Formula	Symmetry	Case	Functional	d$_{NN}$(Mo–Al) at q = +3 [angstrom]	d$_{NN}$(Mo–Al) at q = +2 [angstrom]	d$_{NN}$(Mo–Al) at q = +1 [angstrom]	d$_{NN}$(Mo–Ga) at q = 0 [angstrom]
ordered Ga$_{0.25}$Al$_{0.75}$P	P$\bar{4}$3m	Mo interstitial defect, ordered alloy	DD-RSH-CAM	2.64	2.56	2.55	2.51